DFT results

Within rev-vdW-DF2, CsSbO3 (P-31c) is found to have a magnetic moment per atom of 0.00 Bohr magnetons per atom.